DFT results

compound	symmetry	system	expt.	theory	remark	result
In₃GaAl₃P₇	Imm2, orthorhombic	-	-	TPSSh	-	calculated largest gap near EF 1.927 eV; calculated occupied-unoccupied gap 1.927 eV
Ga₅AlP₂As₄	P3m1, trigonal	C(P) defect (site 2 of 2), 1 of 8 replaced	-	HSE06	-	calculated largest gap near EF 1.434 eV; calculated occupied-unoccupied gap 0.000 eV
ZnTa₂N₄	I4₁/amd, tetragonal	Li(Zn) defect, 1 of 4 replaced	-	HSE06	-	calculated largest gap near EF 0.994 eV; calculated occupied-unoccupied gap 0.000 eV
PtBr₂I₂	P-1, triclinic	Ga(Pt) defect, 1 of 6 replaced	-	LDA	-	calculated largest gap near EF 0.570 eV; calculated occupied-unoccupied gap 0.000 eV
LiVN₂	I-42d, tetragonal	-	-	LDA	-	calculated largest gap near EF 1.362 eV; calculated occupied-unoccupied gap 1.362 eV
As2S5	C2/c	Se substituting for S (site 2 of 3), 1 in 20	undoped As2S5 (amorphous): optical gap 2.2 eV (optical absorption edge)	rMS-RPBEl	-	calculated largest gap near EF 1.571 eV; calculated occupied-unoccupied gap 1.571 eV
Hf₃VO₈	C2/m, monoclinic	S(O) defect (site 3 of 3), 1 of 32 replaced	-	PBEsol0	-	calculated largest gap near EF 3.436 eV; calculated occupied-unoccupied gap 3.436 eV; total spin magnetic moment of the cell 4 μ_B; maximum spin magnetic moment on a single atom 1.005 μ_B
ordered Cd₀.₇₅Zn₀.₂₅S₀.₂₅Se₀.₇₅	Amm2, orthorhombic	-	-	HSE06	-	calculated largest gap near EF 1.755 eV; calculated occupied-unoccupied gap 1.755 eV
Ge2O3	-	sheet	-	HSEsol	-	calculated largest gap near EF 4.933 eV; calculated occupied-unoccupied gap 4.933 eV
α-WO₃	P4/nmm, tetragonal	Er(W) defect, dopant: Er, 12.5%	undoped WO3 (P21/c): band gap 2.75 eV	PBEsol	-	calculated largest gap near EF 0.777 eV; calculated occupied-unoccupied gap 0.000 eV
LiAlSi₂O₆	C222, orthorhombic	Alᵢ× defect, 40 atoms/cell	-	LDA	-	calculated largest gap near EF 2.753 eV; calculated occupied-unoccupied gap 0.446 eV
Cu2ZnSiSe4	Pmn21	As substituting for Cu, 1 in 8	undoped Cu2ZnSiSe4 (orthorhombic, wurtzite-derived, Pmn21): band gap 2.2 eV	GW (G0W0 from r²SCAN)	-	calculated largest gap near EF 1.312 eV; calculated occupied-unoccupied gap 1.312 eV
Al₃P₂Sb	P-4m2, tetragonal	As(P) defect (site 1 of 2), 1 of 16 replaced	-	PBE0-1/3	-	calculated largest gap near EF 2.396 eV; calculated occupied-unoccupied gap 2.396 eV
LiYMo₃O₈	P3m1, trigonal	Va(Mo)× defect, 26 atoms/cell	-	HSE06	-	calculated largest gap near EF 1.687 eV; calculated occupied-unoccupied gap 1.687 eV
Ba₃SiO₅	P-43m, cubic	Va(O)× defect (10-fold site), 36 atoms/cell	-	optB86b-vdW	-	calculated largest gap near EF 2.810 eV; calculated occupied-unoccupied gap 0.000 eV
TiO2(B)	C2/m	Er substituting for Ti (6-fold site), 1 in 12	TiO2 (TiO2 (B), C2/m): band gap 3.0 eV (n-type)	HSE06	doubtful	calculated largest gap near EF 3.288 eV